GGA-PBEsol predicts that NaInAs (space group C2/m, #12) has a DOS within ~0.2 eV of E_F of 0.101 states/eV per atom. SevenNet-l3i5 (machine-learned potential) gives Cd₄ZnSe₃STe (space group C2, #5) (Imm2 configuration, 20% heteroatomic pairs) a volume of 29.0 A^3/atom.